Computed values

- polar orthorhombic (Pca21) Hf0.5Zr0.5O2 with Pr on 12.5% of the cation sites and compensating vacancies on 3.12% of the O sites, stress-free, one quasi-random Hf14Zr14Pr4O62 cell: r2SCAN+rVV10 (remark: not checked against measurements) mean optical permittivity 4.78
- Pca2₁ ZrO2 with Ba on 3.12% and Mo on 3.12% of the cation sites, zero stress, one Zr30BaMoO64 special quasirandom structure (SQS): GGA-PBEsol (remark: not checked against measurements) mean optical permittivity 5.64
- P21/c HfO2 with C substituting on 1.56% of anion sites, charge-balanced by O vacancies at 1.56% site concentration, supercell of Hf32CO62, σij = 0 for all components: HSE (remark: not checked against measurements) mean optical permittivity 4.36
- P21/c ZrO2 with 6.25% of the cations replaced by Mg and 12.5% by Nb, zero stress, one Zr26Nb4Mg2O64 special quasirandom structure (SQS): r²SCAN (remark: not checked against measurements) mean optical permittivity 4.94
- polar orthorhombic (Pca21) ZrO2 with Si on 3.12% of the cation sites and Ti on 3.12% of the cation sites, stress-free, one quasi-random Zr30SiTiO64 cell: GGA-PBEsol (remark: not checked against measurements; the polar phase is strongly distorted) mean optical permittivity 5.49
- Hf0.5Zr0.5O2:La,Ti (P21/c monoclinic), La on 12.5% and Ti on 6.25% of cation sites, compensating vacancies on 3.12% of O sites, zero stress, one Hf13Zr13La4Ti2O62 special quasirandom structure (SQS): HSE (remark: not checked against measurements) mean optical permittivity 4.40
- Pca2₁ ZrO2 with Ba on 6.25% and Ta on 12.5% of the cation sites, zero stress, one Zr26Ta4Ba2O64 special quasirandom structure (SQS): GGA-PBEsol (remark: not checked against measurements) mean optical permittivity 5.60
- P21/c monoclinic phase of Hf0.25Zr0.75O2 with Ti dopants occupying 3.12% of cation sites, zero stress, one Zr24Hf7TiO64 special quasirandom structure (SQS): r²SCAN (remark: not checked against measurements) mean optical permittivity 4.84
- t-phase Hf0.5Zr0.5O2 (space group P42/nmc) with 12.5 cation% Ti, in-plane lattice fixed to the polar phase's (111) plane at -2% biaxial strain, most stable orientation of this phase, one Hf14Zr14Ti4O64 special quasirandom structure: LDA (remark: not checked against measurements; the tetragonal cell is distorted, and is tetragonal only on average) mean optical permittivity 5.55
- tetragonal (P42/nmc) HfO2 with Sr on 3.12% of the cation sites and Ta on 6.25% of the cation sites, stress-free, one quasi-random Hf29Ta2SrO64 cell: LDA (remark: not checked against measurements; the tetragonal cell is distorted, and is tetragonal only on average) mean optical permittivity 5.24
- P42/nmc tetragonal Hf0.5Zr0.5O2:(La,Cl), La on 6.25% of cation sites, Cl on 3.12% of anion sites, zero stress, one Hf15Zr15La2O62Cl2 special quasirandom structure (SQS): GGA-PBEsol (remark: not checked against measurements; the tetragonal cell is distorted, and is tetragonal only on average) mean optical permittivity 5.32
- t-phase Hf0.75Zr0.25O2 (space group P42/nmc) with 3.12 cation% Ge, zero stress, one Hf23Zr8GeO64 special quasirandom structure (SQS): HSE (remark: not checked against measurements) mean optical permittivity 4.51
- Pca2₁ HfO2 with 18.8% Eu on cation sites, compensated by vacancies on 4.69% of O sites, zero stress, one Hf26Eu6O61 special quasirandom structure (SQS): r2SCAN+rVV10 (remark: not checked against measurements; the polar phase is strongly distorted; a more distorted form of the stress-free polar phase is lower) mean optical permittivity 4.58
- P21/c HfO2 with 3.12% of the cations replaced by Mg and 3.12% by W, zero stress, one Hf30MgWO64 special quasirandom structure (SQS): r²SCAN (remark: not checked against measurements) mean optical permittivity 4.59
- monoclinic (P21/c) Hf0.5Zr0.5O2 with S on 1.56% of the anion sites, stress-free, one quasi-random Hf16Zr16O63S cell: r²SCAN (remark: not checked against measurements) mean optical permittivity 4.82